{"compound": "orthorhombic FeZrHf2", "space_group": "Cmc21, No. 36", "method": "SG4", "DOS near EF (about ±0.4 eV) [states/eV per atom]": 1.218}
{"compound": "IrPd7", "space_group": "Fm-3m", "method": "MS1", "DOS near EF (about ±0.4 eV) [states/eV per atom]": 1.510}